Compound & Space group & System & Theory & Remark & Result \\
\hline
ilmenite-type MnSnO3 & R-3 & Cr substituting for Sn, 1 in 8 & PBE & - & substitution energy E_sub -0.8 eV \\
C49 zirconium disilicide & - & - & r2SCAN & - & N(E) within ~0.2 eV of EF 0.214 states/eV per atom \\
N3 Ti2 Zr1 & I4/mmm, no. 139 & neutral titanium on the zirconium site, supercell of 30 atoms & PBE & - & N(E) within ~0.4 eV of EF 0.427 states/eV per atom \\
Pb6S5Se & C2/m & (100) surface, 18.9 Å film & PBE & doubtful: it includes the strain energy of another functional's geometry & E_surf 0.4 J m⁻² \\